First-principles data

free-standing (0001) La$_{2}$O$_{3}$ slab (hexagonal, P-3m1) comprising 6 cation layers, 2×2 surface cell of 53 Å² with 1 Lu on La sites in the second cation layer from the surface, unterminated, Miller indices referred to a 3.9 × 3.9 × 6.1 Å cell | r2SCAN on r2SCAN+rVV10 geometries (remark: not checked against measurements) | solution energy (taking up bixbyite Lu2O3 and giving off hexagonal La2O3) 0.583 eV per Lu | change in vacuum-level offset upon doping (face nearer the dopants minus far face) 0.06 eV
free-standing Hf$_{0.5}$Zr$_{0.5}$O$_{2}$ slab (parent phase: monoclinic P21/c, orientation: (001), cation layers: 6), 2×1 lateral cell, Hf and Zr alternating plane by plane, bare surfaces, 2 Lu on Hf sites and 1 O vacancy per 53 Å² cell, dopants at the outermost cation layer, face with the lower vacuum level before doping | r2SCAN on r2SCAN+rVV10 geometries (remark: not checked against measurements) | Lu dopant solution energy vs. bixbyite Lu$_{2}$O$_{3}$ taken in and monoclinic HfO$_{2}$ expelled 0.040 eV per Lu | change in the vacuum-level step ΔE$_{vac}$ due to doping (high-E$_{vac}$ minus low-E$_{vac}$ surface, labeled before doping) 0.40 eV